Compound	Space group	System	Functional	Remark	Result
Bi2Te3-type indium(III) telluride	-	Zr_{In}, 1/14 substitution	vdW-DF3-opt1	-	DOS within ~0.4 eV of E_F 0.378 states/eV per atom
SnPtO4	Cmmm	-	HSE06 hybrid DFT	-	theoretical energy gap 1.4 eV
beta-cobalt aluminide	-	Ir_{Al}, 1/16 substitution	PBEsol+DMFT	-	largest long-lived d-shell local moment in the paramagnetic state 0.255 Bohr magnetons; max. instantaneous d moment 1.357 Bohr magnetons
RbKH2I4	I422	-	DFT (PBEsol)	-	longitudinal wave speed c_L in a polycrystal 2.156 km/s; isotropic aggregate V_S 1.184 km/s; Θ_D (elastic) 120.0 K
Sr5Si4	C2/m	-	MACE-MPA-0 (machine-learned potential)	without LO-TO splitting	highest-frequency Γ mode without LO–TO splitting 291 1/cm
ZrPt6Cu	P4/mmm	-	EAM (force field)	-	average volume per atom 15 Å³/atom
(110)-oriented Li2CaGe surface	Fm-3m	13.9 Å thick	HSE12s+SOC	doubtful: it includes the strain energy of another functional's geometry	surface energy per unit area 0.7 J m-2
Nb6MnRh	Pm-3	neutral Va_{Rh}, 32 atoms/cell	HSE06 hybrid DFT	-	DOS within ~0.4 eV of E_F 0.704 states/eV per atom
Sc3ZnN	Cmcm	(110) surface, 6.3 Å film	DFT (PBEsol)	-	work function φ 2.7 eV
SrCaTa2N2O4	Pm	-	MACE-MPA-0 (machine-learned potential)	doubtful: the cell and its end members may not have kept one structure	alloy formation enthalpy from the Pmc21 parent compounds SrTaNO2 and CaTaNO2 6.146 meV/atom
Ta3NbMn2Ru6	I4mm	-	PBEsol+SOC	-	DOS within ~0.4 eV of E_F 0.682 states/eV per atom; largest local spin magnetic moment μ_spin 3.556 Bohr magnetons; largest orbital moment magnitude on any atom 0.028 Bohr magnetons; alloy formation enthalpy from the P4/mmm parent compounds Ta2MnRu3 and Nb2MnRu3 -0.103 meV/atom
Sb5Se8	F-43m	(001) surface, 5.8 Å film	MACE-MPA-0 (machine-learned potential)	-	surface energy per unit area 0.1 J m-2